| Compound | Case | Functional | Remark | Result |
|---|---|---|---|---|
| Ni substituted for one Ti atom 0.2 Å below the TiN(100) surface | - | r2SCAN+rVV10 on rescaled rev-vdW-DF2 geometries | the same calculation in rev-vdW-DF2 missed its lab check on pure metals; run without spin, though it may be magnetic | substitution energy (Ni taken from ferromagnetic solid Ni, Ti returned to solid Ti) 4.22 eV; segregation energy (from the like site 4.2 Å deep, negative if this site is favored) -0.28 eV |
| P_Si in TiSi(210) (Si/Ti-terminated, site depth 0.7 Å) | cell axes ordered b < c < a | rev-vdW-DF2 | this method missed its lab check on pure metals | substitution energy (P taken from gaseous PH3 minus 3/2 H2, Si returned to solid Si) -1.07 eV; segregation energy (from the like site 5.0 Å deep, negative if this site is favored) -0.22 eV |